Calculated properties

* (101) surface of α-cristobalite SiO2 with a single-silanol density of 4.9 nm⁻², C atom (in C8H8O2Ru; bonded to 2 H and 2 C; one of 2 alike) of the adsorbed product of the step Ru(chd)(CO)3 → Ru(chd)(CO)2* + CO (chd = 1,3-cyclohexadiene), at a coverage of 0.61/nm²: PBEsol ΔSCF on r²SCAN+rVV10 geometries (remark: not checked against measurements; the product may have lower forms) core-level C 1s binding-energy shift (relative to C bonded to 2 H and 2 C in gaseous Ru(chd)(CO)3) -0.58 eV